DFT results

[HSE] HfO2 [Pca21], C on O's site next to Si on Hf's site, charge -1, spin 1/2, on the O site with 4 Hf at a mean 2.18 Å, about C1 symmetry, nucleus: Hf with 6 O at 2.05 to 2.29 Å and 1 C at 2.42 Å, 2.42 Å from the atom with the most spin (remark: this charge is never the stable one; the electron may be partly the host's own; the isotropic part lacks core polarization): smallest-magnitude principal value of the ¹⁷⁷Hf hyperfine tensor = -11.3 MHz, principal component of A(¹⁷⁷Hf) with the second-largest magnitude = -13.3 MHz, ¹⁷⁷Hf HFC principal value A_ii (greatest in magnitude) = -14.9 MHz